{"compound": "transition state 3 of the Si(GeH3)2(OH)-GeH3 + HF2⁻ reaction in water (Si–Ge scission pathway, cluster model of SiGe)", "system": "3 further explicit waters, etchant at 1 mol/L, associative path; at this point: H transfer", "method": "B3LYP-D4/C-PCM", "Si-Ge bond distance (bond to the leaving group) [Å]": 4.495, "magnitude of the imaginary frequency ν‡ [cm^-1]": 679}
{"compound": "the reaction Al(N(CH3)2)2(Cp)* → Al(N(CH3)2)(Cp)* + N(CH3)2* on Al/Ir-terminated IrAl(110)", "method": "RPBE//rev-vdW-DF2", "activation energy (Ea) relative to the adsorbed reactant state [eV]": 1.09, "transition-state energy relative to the gas-phase reactant [eV]": -0.19}
{"compound": "bixbyite In2O3", "system": "Cu_In, charge 0, spin 1, on the In site with 6 O at a mean 2.18 Å, about S6 symmetry, nucleus: O with 4 In at 2.14 to 2.21 Å, 4.52 Å from the atom with the most spin, mean of 6 alike", "method": "r²SCAN on HSE06 geometries", "¹⁷O quadrupolar coupling constant CQ [MHz]": 1.22, "net unpaired spin inside the atomic Voronoi polyhedron [electrons]": 0.010}
{"compound": "Nb(110) whose terrace holds 3.3 Br atoms per nm²", "system": "etch step *NbBr3 + *Br → NbBr4(g) (the Nb is an adatom, and takes Br from the terrace), 1.23 nm² surface cell", "method": "r²SCAN+rVV10", "remark": "not checked against measurements; other bonds change too", "energy change of the surface reaction up to the adsorbed products, without desorption [eV]": 0.39}
{"compound": "MoO2(NH2)* on the Mo/N-terminated β-Mo2N(001) surface", "method": "rev-vdW-DF2", "remark": "this method missed its lab check", "energy of formation from Mo(s), NH3(g), H2O(g) and H2(g) [eV]": -3.09}
{"compound": "bare Mo(110)", "system": "surface Mo atom (bonded to 10 Mo, and to S of the adsorbate; level with the adsorbate-free surface's top heavy atom; one of 2 alike) beside intact adsorbed BuSH, coverage 0.89 per nm²", "method": "r²SCAN ΔSCF on r²SCAN+rVV10 geometries", "remark": "its lab check passed, but had no case like this; at best metastable, as a reacted form is lower", "Mo 3d5/2 binding energy (referenced to the Fermi level, calibrated to one measured line) [eV]": 227.70, "EB(Mo 3d5/2) − EB(substrate Mo 3d5/2) [eV]": -0.19, "Mo 3d5/2 CLS in the initial-state approximation, relative to the substrate peak [eV]": -0.09, "final-state contribution to the Mo 3d5/2 core-level shift relative to the substrate peak [eV]": -0.10}
{"compound": "one Cd atom on free-standing monolayer 1H-TaS2 with two S vacancies, one in each face and as close as they can be", "system": "where it lands", "method": "rev-vdW-DF2", "remark": "the same calculation in r2SCAN+rVV10 missed its lab check", "magnitude of z relative to the sheet midplane [Å]": 2.32}
{"compound": "otherwise H-passivated 4H-SiC(000-1)", "system": "reaction C2H4(g) → C2H4* (addition to dangling bonds; one C atom bonds to each site) at two neighbouring top atoms (bare C and bare C), 0.98 nm² surface cell", "method": "r²SCAN+rVV10", "remark": "not checked against measurements; a structure isn't fully relaxed; its electronic state is in doubt", "adsorption energy prior to reaction, negative for binding [eV]": -0.22}